{"compound": "orthorhombic Y₄TiSi₂O₉F₆", "space_group": "Cmcm", "system": "absolute temperature 300 K", "method": "r²SCAN", "50% thermal conductivity accumulation frequency [cm⁻¹]": 69, "90% thermal conductivity accumulation frequency [cm⁻¹]": 188}
{"compound": "trigonal Sr₂Zn₂O₂SeS", "space_group": "P3m1", "method": "r²SCAN", "remark": "signs depend on the cell's orientation", "r33 Pockels coefficient [pm/V]": -2.86, "r51 Pockels coefficient [pm/V]": -0.41, "r13 Pockels coefficient [pm/V]": -0.37, "r22 Pockels coefficient [pm/V]": 0.08}